First-principles data

Within DFT-PBEsol, Zn_Al in CuAlGe2P4 (I-4) (1 in every 4 substituted) is found to have a calculated widest gap near the Fermi level of 0.700 eV and a calculated gap between filled and empty levels of 0.000 eV.
ordered MgSn0.5Si0.5N2 (Pm) was studied in DFT-PBE, where its energy of mixing from MgSnN2 and MgSiN2 in the R3m structure equals 21.19 meV/atom.
Nb2VCN2 (I4/mmm) was studied in DFT-PBEsol, where its volume equals 10 Å³ per atom.
Mg3SSe2 (P3m1) was studied in DFT-PBEsol, where its calculated smallest direct gap equals 2.565 eV.
Within DFT-PBE, the (100) surface of InGa2P3 (Imm2) (7.9 Å film) (remark: doubtful: it includes the strain energy of another functional's geometry) is found to have a surface energy of 0.7 J/m².
A15 Nb3Al (Pm-3n) was studied in LAK, where its density of states within about 0.4 eV of the Fermi level equals 1.170 states/eV per atom.
B2 iron rhodium was studied in revTPSS (remark: doubtful), where its density of states within about 0.4 eV of the Fermi level equals 0.838 states/eV per atom and its spin polarisation near the Fermi level equals -70.87 %.
Within DFT-PBE, the (110) surface of YScInN3 (I4mm) (7.0 Å film) is found to have an ionization potential of 3.7 eV.
The (110) surface of rock-salt calcium selenide (10.4 Å thick film) was studied in DFT-PBEsol, where its calculated smallest direct gap equals 1.623 eV. As measured, bulk CaSe (NaCl type, Fm-3m) has a smallest direct gap of 4.9 eV (single crystal, 2 K, direct gap at X point).
Mo2SSe2Te (P3m1) was studied in r2SCAN+rVV10, where its calculated widest gap near the Fermi level equals 0.505 eV and its calculated gap between filled and empty levels equals 0.505 eV.
The (010) surface of Al4P3As (Cm) (5.9 Å film) was studied in DFT-PBEsol, where its ionization potential equals 5.5 eV.
Ti6CN5 (C2/m) was studied in DFT-PBE, where its calculated band gap equals 0.0 eV.
Within HSEsol, the (11-20) surface of GeSi2 (P3m1) (5.9 Å film, hydrogen-capped) is found to have a calculated band gap of 2.1 eV.
Within HSEsol, V_Al^0 (4-fold site) in La3Al3N2O6 (Cm) (28 atoms per supercell) is found to have a calculated gap between filled and empty levels of 0.217 eV, a net spin moment of the cell of 3 μB and a largest spin moment on one atom of 0.904 μB.
V_Ge^0 (next to 3 Ge and 1 Si) in Ge2SiC (P3m1) (32-atom host supercell, chemical potentials taken from the elemental phases) was studied in DFT-PBE (remark: doubtful: it includes the strain energy of another functional's geometry), where its defect formation energy equals -2.2 eV.
Sn_Ga in CuZn2GaS4 (I-42m) (1 in every 4 substituted) was studied in DFT-PBEsol, where its substitution energy equals 1.8 eV.